Simulation summary

Q: What does r2SCAN-D4//ωB97X-D3(BJ) give for the gas-phase electron-impact dissociative ionization BF2I + e⁻ → I⁺ + BF2 + 2e⁻ (remark: not checked against measurements)?
A: The thermochemical threshold energy at 0 K is 13.82 eV.

Task: estimate the B2GP-PLYP-D3(BJ)//ωB97X-D3(BJ) result for the gas-phase ion-pair formation e⁻ + BEtCl2 → BCl2⁻ + C2H5⁺ + e⁻ (remark: not checked against measurements).
Answer: thermochemical threshold energy at 0 K 11.17 eV

Task: estimate the B2GP-PLYP-D3(BJ)//ωB97X-D3(BJ) result for the gas-phase electron-impact dissociative ionization FeI2(CO)2 + e⁻ → CO⁺ + FeI2(CO) + 2e⁻ (remark: not checked against measurements; a ground state's spin is unsure).
Answer: thermochemical threshold energy at 0 K 14.63 eV

Task: estimate the PBE0-D3(BJ)//ωB97X-D3(BJ) result for the gas-phase dissociative electron attachment e⁻ + Fe(CO)4(SMe2) → Fe(CO)3(SMe2)⁻ + CO (remark: not checked against measurements; the double hybrid and the other functionals disagree).
Answer: thermochemical threshold energy at 0 K 0.10 eV

Task: estimate the PBE0-D3(BJ)//ωB97X-D3(BJ) result for the gas-phase dissociative electron attachment e⁻ + InMe(OMe) → In(OMe) + CH3⁻ (remark: not checked against measurements).
Answer: thermochemical threshold energy at 0 K 0.75 eV

Task: estimate the CCSD(T)//ωB97X-D3(BJ) result for the gas-phase ion-pair formation e⁻ + GeBrI2 → GeBrI⁺ + I⁻ + e⁻ (remark: not checked against measurements).
Answer: thermochemical threshold energy at 0 K 7.22 eV

Task: estimate the ωB97M-V//ωB97X-D3(BJ) result for the gas-phase electron-impact dissociative ionization Mo(CO)(NO) + e⁻ → NO⁺ + Mo(CO) + 2e⁻ (remark: not checked against measurements; unsure, as CCSD(T) disagrees; a ground state's spin is unsure).
Answer: thermochemical threshold energy at 0 K 11.91 eV

Task: estimate the PBE0-D3(BJ)//ωB97X-D3(BJ) result for the gas-phase ion-pair dissociation e⁻ + AlClI → AlI⁺ + Cl⁻ + e⁻ (remark: not checked against measurements).
Answer: thermochemical threshold energy at 0 K 8.30 eV